- ordered Sn0.75Si0.25O2 in R-3, (10-10)-plane biaxial strain: -3%: rigid-ion Morse (force field) strain energy per atom 27.68 meV per atom, mean in-plane stress (negative in compression) -15.09 GPa
- ZnSnN2 in R3m, (11-20)-plane biaxial strain: +2.25%: SevenNet-0 (machine-learned potential) strain energy per atom 10.56 meV per atom, mean in-plane stress (negative in compression) 5.188 GPa